Computed values

compound; space group; system; theory; result
SiCO4; -; thin (010)-oriented layer, ≈8-Å-thick layer with the outermost O substituted by Te, indices in the ordered crystal's lattice basis; HSE; theoretical band gap 2.57 eV
NaLi3Al4O8; C2, #5; -; GGA-PBE; "hole mass (harmonic mean over directions) 2.745 m_e; energy of mixing from LiAlO2 and NaAlO2 in the P41212 structure 21.37 meV/atom"
ZrSnS4; P2/m, #10; isolated sheet, 1-layer-thick film; HSE; ionization energy 7.22 eV
Mg2GaAl3O8; Cm, #8; -; PBE0@PBE; "theoretical widest gap near the Fermi level 5.856 eV; theoretical gap between filled and empty levels 5.856 eV"